First-principles data

At the r2SCAN on HSE06 geometries level, gallium-site scandium neighboring gallium-site lithium in gallium nitride (GaN) (charge 0, spin 1, about Cs symmetry, nucleus: Ga with 4 N at 1.93 to 1.94 Å, 1.94 Å from the atom with the most spin, mean of 2 alike) shows a ⁶⁹Ga nuclear quadrupole coupling eQV_zz/h of 11.3 MHz and a site spin magnetisation (Voronoi-cell integration) of -0.007 electrons. According to HSE06, oxygen-site fluorine neighboring gallium-site calcium in beta-gallium oxide (charge +1, spin 1/2, on the O site with 3 Ga at a mean 1.91 Å and the Ga site with 6 O at a mean 2.00 Å, about C1 symmetry, nucleus: Ga with 6 O at 1.93 to 2.07 Å, 2.07 Å from the atom with the most spin) has a ⁶⁹Ga nuclear quadrupole coupling eQV_zz/h of 15.3 MHz, an electric field gradient asymmetry parameter of 0.60, a site spin magnetisation (Voronoi-cell integration) of -0.005 electrons, an atomic s spin population ρ_s (PAW sphere) of -0.003 electrons and a net p-electron spin within the atom's projector augmented-wave sphere of -0.005 electrons.